Crystal & Space group & System & Method & Result \\
\hline
Ta-Au compound TaAu & - & (101) film, about 12 Å thick ({111} on the underlying cubic axes), with Zr for the outermost Ta & GAM & work function 4.06 eV \\
MnHfAs$_2$ (manganese hafnium arsenide) & P$\bar{3}$m1 & neutral Mn-site vacancy (V$_\text{Mn}$), 32-atom cell & r²SCAN & density of states within about 0.4 eV of the Fermi level 0.297 states/eV per atom; spin polarisation near the Fermi level 8.84 %; net spin moment of the cell 28.09 μB; largest spin moment on one atom 4.129 μB \\
Mo$_3$Se$_7$TaTe & P3m1 & - & optB88-vdW & density of states within about 0.4 eV of the Fermi level 0.246 states/eV per atom \\
Hf-Pd compound Hf$_3$Pd$_4$ & R$\bar{3}$ & neutral O in an interstitial position (O$_\text{i}$), 28-atom cell & PBEsol & density of states within about 0.4 eV of the Fermi level 0.616 states/eV per atom \\